Ba2SnO4 (barium orthostannate) [Pbam]; PBEsol; hole conductivity effective mass (directional harmonic mean): 1.479 m0; Hill shear modulus: 37.18 GPa; VRH Young's modulus: 99.13 GPa; Poisson's ratio from the Hill-averaged bulk and shear moduli: 0.333; polycrystalline longitudinal sound velocity: 4.762 km/s
LiVSe3 [Cm]; r2SCAN; hole conductivity effective mass (directional harmonic mean): 1.320 m0
CuInGa4S8 [P-42m]; r2SCAN (remark: doubtful); hole conductivity effective mass (directional harmonic mean): 1.547 m0
SnSiSe4 [I-4]; PBEsol (remark: doubtful); hole conductivity effective mass (directional harmonic mean): 0.550 m0
Li2AuBr [Fm-3m]; vdW-DF-cx (remark: doubtful: the gap is so narrow that the bands may be inverted); hole conductivity effective mass (directional harmonic mean): 0.109 m0
MgGa2Se4 (magnesium gallium selenide) [P-42m]; MS2; hole conductivity effective mass (directional harmonic mean): 0.858 m0
Zn4AsPN6 [Cm]; r²SCAN+D4; hole conductivity effective mass (directional harmonic mean): 0.865 m0; largest normal-mode wavenumber at the simulation cell's Brillouin-zone center: 960.5 cm-1; ΔE_mix vs. Cmc21 Zn2PN3 and Cmc21 Zn2AsN3: 3.867 meV atom⁻¹
Nb2O2I3Br [P1]; r²SCAN+D3(BJ) (remark: doubtful); hole conductivity effective mass (directional harmonic mean): 2.663 m0
Ga4TeSe2S [Pm]; EV93; hole conductivity effective mass (directional harmonic mean): 0.402 m0
Ca2SbH [P4/nmm]; TASK; hole conductivity effective mass (directional harmonic mean): 0.539 m0
Ga4AlP5 [R3m]; r2SCAN; hole conductivity effective mass (directional harmonic mean): 0.251 m0
ScAlTa2O8 [P2/m]; PBEsol; hole conductivity effective mass (directional harmonic mean): 1.862 m0; Hill shear modulus: 107.6 GPa; VRH Young's modulus: 276.5 GPa; Poisson's ratio from the Hill-averaged bulk and shear moduli: 0.284; polycrystalline longitudinal sound velocity: 7.122 km/s
Cd2SnGeP4 [I-4]; OFR2; hole conductivity effective mass (directional harmonic mean): 0.159 m0
Hg2SiSe3S [P1]; PBEsol+D3(BJ); hole conductivity effective mass (directional harmonic mean): 0.693 m0
Ca2SnP2 [Cmc2_1]; mBEEF; hole conductivity effective mass (directional harmonic mean): 0.601 m0
BiSb3Se4Te2 [Cm]; HSE06+D3(BJ); hole conductivity effective mass (directional harmonic mean): 0.309 m0; ΔE_mix vs. R3m Sb2Se2Te and R3m Bi2Se2Te: 7.919 meV atom⁻¹
Al3BP3As [Pmm2]; mBEEF (remark: doubtful); hole conductivity effective mass (directional harmonic mean): 0.486 m0
MgWO4 (magnesium tungstate) [I4_1/a]; PBEsol (remark: doubtful); hole conductivity effective mass (directional harmonic mean): 1.805 m0
K2MgPbTe4 [I-42m]; WC (remark: doubtful: the gap is so narrow that the bands may be inverted); hole conductivity effective mass (directional harmonic mean): 0.620 m0
half-Heusler ZrPdGe; vdW-DF2; hole conductivity effective mass (directional harmonic mean): 0.494 m0
Sc2PbSnO6 [R3]; LAK; hole conductivity effective mass (directional harmonic mean): 2.849 m0
AgRhSnS4 [Imma]; r2SCAN; hole conductivity effective mass (directional harmonic mean): 0.779 m0
BaZrN2 [I-42d]; PBEsol; hole conductivity effective mass (directional harmonic mean): 0.883 m0; Hill shear modulus: 27.93 GPa; VRH Young's modulus: 75.56 GPa; elastic modulus C11: 182.2 GPa; elastic modulus C12: 67.57 GPa
Hg2Mg2S3Se [Pmm2]; r2SCAN; hole conductivity effective mass (directional harmonic mean): 0.408 m0
YCuSnSe3 [Ama2]; BEEF-vdW; hole conductivity effective mass (directional harmonic mean): 0.860 m0
CuGa2AsSeS [C222_1]; LDA+U; hole conductivity effective mass (directional harmonic mean): 0.147 m0; ΔE_mix vs. I-4m2 CuGa2AsSe2 and I-4m2 CuGa2AsS2: -0.662 meV atom⁻¹
LiZrPtGa [F-43m]; PBEsol; hole conductivity effective mass (directional harmonic mean): 0.681 m0; Hill shear modulus: 70.15 GPa; VRH Young's modulus: 180.9 GPa; elastic modulus C11: 195.7 GPa; elastic modulus C12: 117.4 GPa
Sc4AlIn3O12 [P-1]; PBEsol (remark: doubtful); hole conductivity effective mass (directional harmonic mean): 2.335 m0
Rb2Ag2TiSe4 [C222]; rVV10 (remark: doubtful); hole conductivity effective mass (directional harmonic mean): 0.748 m0
Al5P4As [R3m]; PBEsol; hole conductivity effective mass (directional harmonic mean): 0.363 m0; Hill shear modulus: 44.43 GPa; VRH Young's modulus: 113.3 GPa; elastic modulus C11: 151.8 GPa; elastic modulus C12: 54.53 GPa
TiSiO4 (titanium orthosilicate) [Cmmm]; EV93; hole conductivity effective mass (directional harmonic mean): 1.892 m0
LiCd2InTe3Se [Cm]; r2SCAN; hole conductivity effective mass (directional harmonic mean): 0.326 m0; largest normal-mode wavenumber at the simulation cell's Brillouin-zone center: 327.2 cm-1; ΔE_mix vs. I-42m LiCd2InTe4 and I-42m LiCd2InSe4: 6.248 meV atom⁻¹